{"formula": "Ta2N", "sg": "No. 162", "case": "Cl trapped at a vacancy of N, energetically most favorable N site, Cl adjacent to 6 Ta", "xc": "PBEsol on rescaled r2SCAN geometries", "remark": "not checked against measurements; the lowest interstitial has a host atom off its site, which may take a high barrier to reach", "vacancy trapping energy of interstitial chlorine neglecting zero-point energy (positive when trapping is favorable) [eV]": 2.39, "zero-point-corrected vacancy binding energy E_bind of interstitial Cl (ZPE from r2SCAN, positive when binding is favorable) [eV]": 2.39}